Simulation summary

bixbyite Y₂O₃, nearest-neighbor Si_Y–F_O pair, charge +2, C1 symmetry, local vibrational mode: the highest of 4, mainly a stretch of O-Si
functional: RPBE at r2SCAN's lattice
remark: its lab check passed, but had no case like this
harmonic wavenumber: 772 cm-1

a-SiO₂ (4.1 OH/nm²), band of the Si-O stretch of OH bonded to Si (mixed with the bend of OH bonded to Si; the 3rd highest in wavenumber of 3 such; one mode per cell) at the reacting site after the step O-H* + O-Ru(C5H5)* → (O)2Ru* + CpH (earlier: RuCp2 binds at O-H and loses Cp as CpH), in-plane cell area of 1.5 nm²
functional: DFT (PBEsol)
remark: such values missed their lab check in r2SCAN+rVV10; one small patch, and a learned potential made the glass; the product may have lower forms
harmonic wavenumber: 870 cm-1